First-principles data

gas-phase ion-pair formation e⁻ + TeCl(NMe2) → TeCl⁻ + NMe2⁺ + e⁻
functional: r2SCAN-D4//ωB97X-D3(BJ)
remark: not checked against measurements; a ground state's spin is unsure; the ion is taken intact, though it has a lower isomer
thermochemical threshold at 0 K: 8.16 eV

the gas-phase dissociative ionization e⁻ + AlMe3(thf) → AlMe3 + THF⁺ + 2 e⁻, thf: tetrahydrofuran
functional: B2GP-PLYP-D3(BJ)//ωB97X-D3(BJ)
remark: not checked against measurements
thermochemical threshold at 0 K: 10.31 eV

the gas-phase dissociative ionization e⁻ + AsH(vinyl) → AsH + C2H3⁺ + 2 e⁻
functional: PBE0-D3(BJ)//ωB97X-D3(BJ)
remark: not checked against measurements
thermochemical threshold at 0 K: 11.73 eV

gas-phase dissociative attachment (e + B(CF3) → CF3 + B⁻)
functional: CCSD(T)//ωB97X-D3(BJ)
remark: not checked against measurements
thermochemical threshold at 0 K: 3.12 eV